Calculated properties

| Compound | Theory | Remark | Result |
|---|---|---|---|
| Pm-3m YMg(110) on I-42m NiSi3P4(102) | r²SCAN+rVV10 with HSE06 band edges | this method failed a lab check: a barrier's change between two metals on one substrate | n-SBH 0.39 eV; p-SBH 0.52 eV |
| HfRh3/AlAs(110) Schottky contact | r²SCAN with HSE06 band edges | this method failed its lab check | n-SBH 0.98 eV; p-SBH 1.01 eV |
| P63/mmc TiSe(10-10) on I4/mmm Sr4As2O(001) | r²SCAN+rVV10 with HSE06 band edges | this method failed a lab check: a barrier's change between two metals on one substrate | n-SBH 0.40 eV; p-SBH 1.35 eV |
| fcc Ag(110) on top of hexagonal SrP(10-10) | r²SCAN+rVV10 with HSE06 band edges | this method failed a lab check: a barrier's change between two metals on one substrate | n-SBH 0.74 eV; p-SBH 0.40 eV |
| cubic Nb3Pt(100) on top of tetragonal CaHI(001) | r²SCAN+rVV10 with HSE06 band edges | this method failed a lab check: a barrier's change between two metals on one substrate | n-SBH 0.68 eV; p-SBH 3.24 eV |
| amorphous Tm0.6Ga0.4O1.5 on InGaAs2 | r²SCAN with hybrid band edges | a learned potential made the glass; this method failed its lab check; 4f levels left out | conduction band offset of the insulator with respect to the semiconductor 2.121 eV; valence band offset of the semiconductor with respect to the insulator 2.596 eV |
| fluorite-type CaF2(111)/Li(110) interface | r²SCAN+rVV10 with HSE06 band edges | - | n-SBH 1.78 eV |
| D022 NbGa3(001) on top of tetragonal Ba3In2O6(001) | r²SCAN+rVV10 with HSE06 band edges | this method failed a lab check: a barrier's change between two metals on one substrate | n-SBH -0.45 eV; p-SBH 2.57 eV |
| WN/ZnO(0001) Schottky contact | r²SCAN with HSE06 band edges | this method failed its lab check | n-SBH 0.09 eV; p-SBH 2.41 eV |
| Nb6C5/CdSe(10-10) Schottky contact | r²SCAN with HSE06 band edges | this method failed its lab check | n-SBH -0.15 eV; p-SBH 1.56 eV |
| Ti2Cu3/InAlAs2(110) Schottky contact | r²SCAN with HSE06 band edges | this method failed its lab check | n-SBH 0.16 eV; p-SBH 1.20 eV |
| HfO2(110) (polar orthorhombic hafnia type)/Ba(110) interface | r²SCAN+rVV10 with HSE06 band edges | - | n-SBH 1.48 eV |